Simulation summary

## Hf₄N (space group Cmce)
MACE-MPA-0 (machine-learned potential) results
atomic volume: 18.5 A^3/atom

## Ag₅Cu₂Au (space group Pm)
GGA-PBEsol results
density of states N(E) averaged over approximately EF ± 0.4 eV: 0.279 states/eV per atom
configurational energy (Pmm2 ordering taken as zero): 18.78 meV atom⁻¹

## IrCo₃Ni (space group Imm2), -2% biaxial strain in the (010) plane
PET-OMat-S (machine-learned potential) results
atomic volume: 11.4 A^3/atom

## HfPt2Se5Te (space group P3m1)
r2SCAN+rVV10 results
remark: without LO-TO splitting
ω_max(Γ): 233 cm^-1

## KLa₂NbO₆ (space group R3)
MACE-MPA-0 (machine-learned potential) results
heat of formation: -3.08 eV per atom

## CoPtPdSi₃ (space group P4mm), at 20 GPa
r2SCAN meta-GGA results
a-axis length: 2.813 angstrom
cell parameter along the c axis: 8.989 angstrom
theoretical density: 10.38 g/cc
mean distance to the closest neighbouring atom: 2.453 angstrom

## C₄H₁₀Br₂CuN₁₀ (space group P1̄), at 8 GPa
r2SCAN+rVV10 results
magnetic moment: 0.04 μB/atom

## TiCoPtAl (space group Pmma), -0.75% uniaxial strain along [010]
vdW-DF-C09 results
density of states N(E) averaged over approximately EF ± 0.2 eV: 0.640 states/eV per atom